Calculations on P substituting for N (next to 6 Al) in YSc2Al3N6 (P-3m1) (1 in 24) with DFT-PBEsol yield a calculated gap between filled and empty levels of 0.000 eV.

With DFT-HSE06, we obtain for orthorhombic In5GaAs3Sb3 (Pmm2, orthorhombic) a calculated gap between filled and empty levels of 0.090 eV.

Calculations on a neutral Zn-site vacancy in monoclinic ZnSi3O7 (Cc, monoclinic) (supercell size: 44 atoms) with DD-r²SCANH yield a calculated gap between filled and empty levels of 0.000 eV, a net spin moment of the cell of 2 μB and a largest spin moment on one atom of 0.744 μB.

Calculations on a neutral B-site vacancy (3-fold site) in rhombohedral K3B6O10Cl (KBOC) (R3m, rhombohedral) (supercell size: 60 atoms) with DSH yield a calculated gap between filled and empty levels of 7.056 eV, a net spin moment of the cell of 1 μB and a largest spin moment on one atom of 0.776 μB.

Calculations on Ti replacing Sc in trigonal ScAgSe2 (P-3m1, trigonal) (1 out of 9) with DFT-HSE06 yield a calculated gap between filled and empty levels of 1.236 eV, a net spin moment of the cell of 1 μB and a largest spin moment on one atom of 0.888 μB.

Calculations on La substituting for Mo in 2H-MoSe2 (P63/mmc) (25% La) with SCAN+rVV10 yield a calculated gap between filled and empty levels of 0.000 eV.

With DFT-r2SCAN, we obtain for triclinic In6GaPAs6 (P1, triclinic) a calculated gap between filled and empty levels of 0.031 eV.

With RS-DDH, we obtain for a neutral B-site vacancy (site 1 of 2) in monoclinic Ba2YB2O6Cl (P21/m, monoclinic) (supercell size: 48 atoms) a calculated gap between filled and empty levels of 3.185 eV, a net spin moment of the cell of 1 μB and a largest spin moment on one atom of 0.344 μB.

With HSE12, we obtain for Zr replacing Mo in α-molybdic anhydride (12.5% Zr doping) a calculated gap between filled and empty levels of 1.902 eV.

Calculations on Cd6SSe3Te2 (Pm) with DFT-PBEsol yield a calculated gap between filled and empty levels of 0.024 eV.

With DFT-r2SCAN, we obtain for Nb replacing Ta in tetragonal TaTe4 (tantalum tetratelluride) (P4/mcc, tetragonal) (1 out of 8) a calculated gap between filled and empty levels of 0.000 eV.

Calculations on CdHg3STe3 (Pmm2) with DFT-PBEsol yield a calculated gap between filled and empty levels of 0.000 eV.

Calculations on Te replacing Zn (site 1 of 2) in alpha-trizinc divanadate (1 out of 6) with DD-RSH-CAM yield a calculated gap between filled and empty levels of 2.985 eV, a net spin moment of the cell of 2 μB and a largest spin moment on one atom of 0.829 μB.

Calculations on Cd replacing Ga (site 2 of 5) in trigonal Ga5AlAsSb5 (P3m1, trigonal) (1 out of 15) with DFT (LDA) yield a calculated gap between filled and empty levels of 0.000 eV.

With WC, we obtain for a neutral Sc-on-Y antisite (site 2 of 2) in Y3Sc4N7 (R-3m) (42-atom cell) a calculated gap between filled and empty levels of 0.000 eV.

With DFT-HSE06, we obtain for Er replacing La in hexagonal lanthanum sesquioxide (P-3m1, trigonal) (1 out of 18) a calculated gap between filled and empty levels of 5.305 eV, a net spin moment of the cell of 3 μB and a largest spin moment on one atom of 2.973 μB.

Calculations on CdHgSe2 (P1) with DFT-r2SCAN yield a calculated gap between filled and empty levels of 0.151 eV.

With DFT-PBEsol, we obtain for orthorhombic ordered Sn0.375Si0.625 (Fmm2, orthorhombic) a calculated gap between filled and empty levels of 0.000 eV.

With DFT (LDA), we obtain for Se substituting for S in Cd3STe2 (P3m1) (1 in 4) a calculated gap between filled and empty levels of 0.000 eV.

Calculations on monoclinic KH3Cu2S2O10 (C2/m, monoclinic) with DSH yield a calculated gap between filled and empty levels of 8.351 eV and a largest spin moment on one atom of 0.877 μB.

With AM05, we obtain for SnGe3Si6 (Imm2) a calculated gap between filled and empty levels of 0.048 eV.

Calculations on Hg substituting for Ag in AgF (P63/mmc) (1 in 18) with rMS-RPBEl yield a calculated gap between filled and empty levels of 0.000 eV.

With DFT-PBEsol, we obtain for a neutral Ge-site vacancy (site 4 of 4) in tetragonal Ge3Si4 (I-4m2, tetragonal) (supercell size: 28 atoms) a calculated gap between filled and empty levels of 0.000 eV.

Calculations on neutral antisite Ga on the In sublattice (site 3 of 3) in trigonal ordered In0.625Ga0.375As (P3m1, trigonal) (supercell size: 32 atoms) with DFT-r2SCAN yield a calculated gap between filled and empty levels of 0.092 eV.

With optB86b-vdW, we obtain for Ta replacing Se (site 2 of 2) in ε-indium(II) selenide (P-6m2, hexagonal) (1 out of 16) (remark: doubtful: the moment doesn't fit the electron count, so bands are partly filled on this k-mesh) a calculated gap between filled and empty levels of 0.000 eV.

Calculations on Nb substituting for Mg in Mg2Si (Fm-3m) (6.25% Nb) with r²SCAN+rVV10 (remark: doubtful: the moment doesn't fit the electron count, so bands are partly filled on this k-mesh) yield a calculated gap between filled and empty levels of 0.000 eV.

With DFT (LDA), we obtain for Co replacing Sn in NaCl-type stannous selenide (1 out of 16) a calculated gap between filled and empty levels of 0.000 eV.

With r²SCAN+rVV10, we obtain for a neutral interstitial H atom in orthorhombic RbO4Br (Pnma, orthorhombic) (supercell size: 48 atoms) a calculated gap between filled and empty levels of 1.707 eV.

With WC, we obtain for neutral antisite Sb on the As sublattice (site 3 of 3) in tetragonal Ga3As2Sb (P-4m2, tetragonal) (supercell size: 24 atoms) a calculated gap between filled and empty levels of 0.000 eV.

Calculations on a neutral As vacancy (site 2 of 3) in In6NAs5 (Cm) (36-atom cell) with DFT-r2SCAN yield a calculated gap between filled and empty levels of 0.000 eV.

With DFT-r2SCAN, we obtain for Cl replacing Se (site 1 of 3) in rhombohedral ordered Hg0.25Zn0.75S0.625Se0.375 (R3m, rhombohedral) (1 out of 9) a calculated gap between filled and empty levels of 0.000 eV.

Calculations on K replacing Ba in orthorhombic BaMgLa2O5 (Immm, orthorhombic) (1 out of 5) with DFT-HSE06 (remark: doubtful: the run may have ended in a false, metastable or unconverged electronic or spin state) yield a calculated gap between filled and empty levels of 0.000 eV.